DFT results

Formula	Symmetry	Theory	Remark	Highest phonon wavenumber at q = 0 (without LO–TO splitting) [cm^-1]
Hf3P4	R-3m	HISS	without LO-TO splitting	361
Mg2Pd2Zn	Immm	DFT (r2SCAN)	without LO-TO splitting	298